How well do first-principles methods describe NH4ZnBP2O8 (P-1)?

### Density
| source | value | notes |
|---|---|---|
| lab | 2.687 g/cm³ | triclinic, X-ray density |
| r²SCAN | 2.68 g/cm³ | calculated |